Computed values

optB88-vdW gives a nanosheet of 1T-PtSSe (N = 2 layers) a cleavage energy Ecl of 0.5 J/m². rVV10 gives a nanosheet of ordered W0.5Mo0.5O3 (Pmn2_1) (N = 3 layers) a cleavage energy Ecl of 0.5 J/m². PET-MAD-S 1.6+D3(BJ) (machine-learned potential) gives a nanosheet of Bi3SbTe6 (Cm) (1-layer) a cleavage energy Ecl of 0.3 J/m². rev-vdW-DF2 predicts that a nanosheet of GeIn2Te4 (R-3m) (1-layer) (remark: doubtful) has a cleavage energy Ecl of 0.3 J/m². LDA gives a nanosheet of TiSn4S10 (C2/m) (N = 2 layers) a cleavage energy Ecl of 0.3 J/m². r2SCAN+D3(BJ) gives a nanosheet of ordered WS0.5Se1.5 (C2/m) (N = 2 layers) a cleavage energy Ecl of 0.5 J/m². PBE+D3(BJ) predicts that a nanosheet of PdTa2S3Se3 (Cm) (1-layer) has a cleavage energy Ecl of 0.5 J/m². PBE+D3(BJ) predicts that a nanosheet of NbSTe (R3m) (1-layer) has a cleavage energy Ecl of 0.7 J/m².